Simulation summary

MgZnO₂ (Pmc2₁), Si dopant on an O site (Si_O), ordered alloy, 2a site coordinated by 2 Mg and 2 Zn at an average distance of 1.98 Å / r2SCAN / shortest Si–O bond length, q = +6: 1.63 Å / off-center displacement of Si (charge state +6): 1.80 Å / shortest Si–O bond length, q = +4: 1.68 Å / off-center displacement of Si (charge state +4): 1.90 Å / shortest Si–O bond length, q = +3: 1.69 Å / off-center displacement of Si (charge state +3): 2.01 Å